the (100) Zn2GeTe4 surface (space group I-4, no. 82) was studied in r2SCAN+rVV10, where its surface formation energy equals 0.47 J/m2.